PbCdTeO6 (space group P312) was studied in an optimally tuned hybrid (PBE-based), where its tuned short-range Hartree–Fock exchange fraction equals 22.2 % and its Wannier function spread (tuning orbital) equals 0.89 Å².
Within an optimally tuned hybrid (PBE-based), Pb(AsF6)F3 (space group C2/c) is found to have a tuned short-range Hartree–Fock exchange fraction of 43.3 % and a Wannier function spread (tuning orbital) of 0.52 Å².
LuTeBr (space group Pmmn) was studied in an optimally tuned hybrid (PBE-based), where its tuned short-range Hartree–Fock exchange fraction equals 32.7 % and its Wannier function spread (tuning orbital) equals 3.34 Å².
LaBS3 (space group Pna21) was studied in an optimally tuned hybrid (PBE-based), where its tuned short-range Hartree–Fock exchange fraction equals 30.4 % and its Wannier function spread (tuning orbital) equals 2.47 Å².
ordered Mg0.75Zn0.25O (space group Pm-3m) was studied in an optimally tuned hybrid (PBE-based), where its tuned short-range Hartree–Fock exchange fraction equals 34.5 % and its Wannier function spread (tuning orbital) equals 0.90 Å².
Within an optimally tuned hybrid (PBE-based), ordered Cs0.5Li0.5Br (space group P4/nmm) is found to have a tuned short-range Hartree–Fock exchange fraction of 51.9 % and a Wannier function spread (tuning orbital) of 2.36 Å².
Within an optimally tuned hybrid (PBE-based), double perovskite Ba2ScTaO6 (space group Fm-3m) is found to have a tuned short-range Hartree–Fock exchange fraction of 23.5 % and a Wannier function spread (tuning orbital) of 1.46 Å².